Calculated properties

Crystal  Symmetry  Theory  Remark  Mixing enthalpy with respect to Pm-3m AgZn and Pm-3m AgLi [meV atom⁻¹]
Ag₄Li₃Zn  Im-3m  DFT (PBEsol)  doubtful  -30.24
Ag₄LiZn₃  Im-3m  AM05  doubtful  -26.80